Simulation summary

Formula, Symmetry, Method, Result
Sr2PtP3, No. 69, r2SCAN, worst-axis ρ_0λ 87.2 ×10⁻¹⁶ Ω m²
Sr2AgF6, No. 2, r2SCAN, formation energy from the elements -3.2 eV per atom